Computed values

r2SCAN molecular dynamics predicts that one impact of a neutral 8 eV He atom on bare W(100) (incident along the normal, on a line that passes 1.41 Å from W at the top and 1.74 Å from W at the top, slab at 0 K) (remark: the total energy wasn't well conserved; one trajectory, not a mean) has a greatest recoil energy of any of the slab's W atoms of 0.30 eV.